Simulation summary

Within PET-OMAD-S (machine-learned potential), LaPt2GaGe (I4mm) is found to have a lowest optical-branch frequency at the BZ center (negative for an imaginary mode) of 64.41 cm-1.
cubic Fr$_{2}$AgAsCl$_{6}$ (Fm-3m) (biaxial ε$_{∥}$ = +1.2%, (001) plane) was studied in r²SCAN, where its lowest optical-branch frequency at the BZ center (negative for an imaginary mode) equals 40.01 cm-1, its orientationally averaged electronic relative permittivity ε$_{r}$,∞ equals 4.451, its orientationally averaged refractive index in the long-wavelength limit equals 2.110 and its birefringence Δn (n$_{e}$ − n$_{o}$) equals 0.043.
Within HSE, tetragonal YIn$_{4}$N$_{5}$ (I-4m2) is found to have a lowest optical-branch frequency at the BZ center (negative for an imaginary mode) of 73.56 cm-1.
Within r²SCAN, zinc blende copper monoxide (-1.2% uniaxial deformation along [110]) is found to have a lowest optical-branch frequency at the BZ center (negative for an imaginary mode) of 319.3 cm-1.